Crystal; Symmetry; Case; Functional; Remark; Result; expt.
vacancy-ordered double perovskite OsK2Br6; -; neutral H at an interstitial site (H_i), calculated in a cell of 36 atoms; DFT (r2SCAN); doubtful: the cell's symmetry or starting geometry may have kept it from a lower structure; greatest distance moved by any host atom 0.029 Å; -
Ta10Ge7; P-31m; Sn substituting for Ge (Sn_Ge) (6-fold site), 1 in every 14 substituted; hybrid DFT (HSE06); -; density of states N(E) averaged over approximately EF ± 0.4 eV 0.392 states/eV per atom; -
Ba2Si; Pnma; (001) surface, 5.0 Å film; WC; -; vacuum work function 1.83 eV; -
(100)-oriented CuAg surface; P4/nmm; 4.3-Å-thick slab; vdW-DF-C09; -; density of states N(E) averaged over approximately EF ± 0.2 eV 0.257 states/eV per atom; -
Y4AuAl3; P4/mmm; neutral Y interstitial, 32-atom cell; hybrid DFT (HSE06); doubtful; density of states N(E) averaged over approximately EF ± 0.4 eV 0.507 states/eV per atom; -
(110)-oriented Zn2La3 surface; I4/mmm; 7.9-Å-thick slab; r²SCAN+SOC; doubtful; density of states N(E) averaged over approximately EF ± 0.2 eV 0.825 states/eV per atom; -
tungstenite (WS2); P63/mmc; freestanding sheet, thickness 1 layer; PET-OMAD-S+D3(BJ) (machine-learned potential); -; energy of cleavage 0.91 J m⁻²; -
Mo5W2C7; P-6m2; Si substituting for C (Si_C) (site 2 of 4), 14.3% Si substitution; mBEEF; -; density of states N(E) averaged over approximately EF ± 0.4 eV 0.317 states/eV per atom; -
AlCoTi; I4mm; -; DFT-PBEsol; -; "density of states N(E) averaged over approximately EF ± 0.2 eV 0.941 states/eV per atom; mean carrier speed at the Fermi energy 2.327 10⁵ m/s; GH 75.50 GPa; isotropic Young's modulus in the Voigt–Reuss–Hill (VRH) scheme 194.9 GPa; elastic tensor component C11 261.1 GPa; elastic tensor component C12 86.25 GPa"; -
(11-20)-oriented Zn3MgSe3Te surface; P3m1; 4.1-Å-thick slab; hybrid DFT (HSE06); -; ionization potential (IP) 6.56 eV; -
(110)-oriented ScY2Mg3 surface; P4/mmm; 7.8-Å-thick slab; hybrid DFT (HSE06); -; theoretical band-gap energy 0.00 eV; -
BaO; P42/mnm; Sr substituting for Ba (Sr_Ba), 1 in every 16 substituted; hybrid DFT (HSE06); -; "theoretical widest gap in the density of states around EF 2.910 eV; theoretical occupied-unoccupied gap 2.910 eV"; undoped BaO (rocksalt, Fm-3m): band gap 4.0 eV
La2SnGe2; P4/mbm; Al substituting for Sn, 1 in 6; hybrid DFT (HSE06); -; density of states N(E) averaged over approximately EF ± 0.4 eV 0.351 states/eV per atom; -
(11-20)-oriented AlAuTi surface; P-6m2; 4.3-Å-thick slab; EAM (force field); -; surface energy σ 0.93 J m⁻²; -
(110)-oriented Co2ZrMg surface; Fm-3m; 6.5-Å-thick slab; HSEsol+SOC; -; density of states N(E) averaged over approximately EF ± 0.2 eV 0.584 states/eV per atom; -
(100)-oriented Pd2NpGe2 surface; I4/mmm; 8.2-Å-thick slab; hybrid DFT (HSE06); doubtful: the result may have an error that comes from the set-up or the analysis; maximum spin magnetic moment on a single atom 3.887 Bohr magnetons; -